We ran r²SCAN on neutral Va(Se) (site 8 of 8) in monoclinic SnCd3Pb4Se8 [Pm] (32-atom supercell) and found that its mean radial displacement of the defect's first coordination shell (positive outward) is -0.155 angstrom and its maximum host-atom displacement is 0.505 angstrom.
We ran r²SCAN on the (010) surface of ZnSnPSb [Cc] (8.4 Å film) and found that its ionization potential (IP) is 5.02 eV.
When the tetragonal CuPt4Co3 (110) surface [P4/mmm] (thickness t = 9.5 Å) is calculated with MACE-MPA-0 (machine-learned potential), the surface energy is 1.99 J m-2.
When a (100)-oriented film of AlGa2Ta (~11 Å thick ({110} of the parent tetragonal lattice), outermost Al replaced by Cd) is calculated with HISS, the mean density of states in a window of roughly ±0.2 eV centred on EF is 0.355 states/eV per atom.
When Ti3GaC [C2/m] is calculated with LDA (remark: doubtful: it includes the strain energy of another functional's geometry), the formation energy from the elements is -0.67 eV/atom.
When cubic ScCaRaSbO6 [F-43m] is calculated with HSE06, the average volume per atom is 13.6 Å3/atom.
When Se(Te) in a sheet of ZrTeHI (1 in every 9 substituted) is calculated with PBEsol (remark: doubtful), the CBM depth below vacuum is 2.72 eV.
When C(N) (site 2 of 5) in monoclinic Al4Ga2N5As [Cm] (1 in every 10 substituted) is calculated with r²SCAN, the energy of substitution is 2.23 eV.
When ZrSnS4 [Pmc21] is calculated with r2SCAN+D3(BJ), the average volume per atom is 23.2 Å3/atom.
When the trigonal NiPd (11-20) surface [P3m1] (thickness t = 5.3 Å) is calculated with PBEsol, the mean NN distance is 2.424 angstrom, the slab thickness between the outermost nuclei is 4.097 angstrom and the shortest nearest-neighbor distance is 2.328 angstrom.
When Si substituting for P in CaSnP2O8 [C2/m] (1 in 6) is calculated with r²SCAN, the total spin magnetic moment of the cell is 1 μB and the maximum site-projected spin moment is 0.631 μB.
We ran r²SCAN on the tetragonal InPtRh2 (100) surface [I4/mmm] (thickness t = 4.0 Å) and found that its workfunction is 4.77 eV.